Calculated properties

## cupric selenide (CuSe) in P4/nmm, -2.25% uniaxial strain along [100]
PBE+D3(BJ) results
c lattice constant: 5.277 Å
density: 6.621 g/cm^3
nearest-neighbor distance averaged over all atoms: 2.425 Å
smallest first-neighbour distance of selenium: 2.425 Å
longest Se bond length in the first coordination shell: 2.425 Å
average transverse strain: 0.752 %
expt.: unstrained CuSe (P63/mmc): density 6 g/cm³

## Na6Mn2O7 in Pc
DFT (r2SCAN) results
maximum site-projected spin moment: 3.400 μB

## Bi2Te2Se, atomically thin sheet, -1% biaxial strain in its plane
DFT (PBEsol) results
ionization potential: 5.31 eV

## ReMoO6 in P4mm
DFT (PBEsol) results
compression modulus: 220 GPa

## ordered Al0.25Ga0.75N in P3m1, -0.75% uniaxial strain along [11-20]
DFT (PBEsol) results
remark: without LO-TO splitting
highest-frequency Γ mode without LO–TO splitting: 759 cm^-1

## Ba2SrTi3O9 in Pmm2
DFT (PBE) results
cell parameter a: 3.974 Å
b: 11.92 Å
c lattice constant: 4.147 Å
density: 5.491 g/cm^3
nearest-neighbor distance averaged over all atoms: 2.082 Å
smallest first-neighbour distance of strontium: 2.678 Å

## Sr2CoGeSi2 in Fmmm
DFT (PBE) results
E_f: -0.42 eV/atom

## ordered FeGe0.25Si0.75 in R3
AM05 results
net magnetic moment μ: 0.05 μB/atom